Ga4Bi3As (I-42m) by r2SCAN, with independent particles => Im(ñ) of the film at 365 nm 2.53, film n at 365 nm 3.86
Mg2CdV2O8 (Cmce) by r²SCAN => volume per atom 12 Å^3/atom
CrMnSi4 (P4/mmm) by r²SCAN => volume per atom 12 Å^3/atom
Al7Te10 (R32) by r2SCAN+rVV10 => shear modulus 17 GPa, modulus of elasticity 41 GPa